Computed values

- Fe (110) on a polar orthorhombic hafnia-structured ZrO₂ (100) substrate: r2SCAN+rVV10 interlayer distance at the interface 1.45 Å
- Ni (111) on a Ta₃N₅ (110) substrate: r2SCAN+rVV10 interlayer distance at the interface 1.34 Å
- Hf (0001) on a CoSi (001) substrate: r2SCAN+rVV10 interlayer distance at the interface 2.05 Å
- Mg (0001) on a corundum-structured Al₂O₃ (0001) substrate: r2SCAN+rVV10 interlayer distance at the interface 1.96 Å
- Cu (001) on a BaO (001) substrate: r2SCAN+rVV10 interlayer distance at the interface 2.46 Å
- Ni (001) on a Li₂O (111) substrate: r2SCAN+rVV10 interlayer distance at the interface 2.14 Å
- Pd(001) on BN(0001) (layered boron nitride structure): r2SCAN+rVV10 interlayer distance at the interface 2.73 Å
- Au (001) on a CaZrO₃ (001) substrate: r2SCAN+rVV10 interlayer distance at the interface 2.23 Å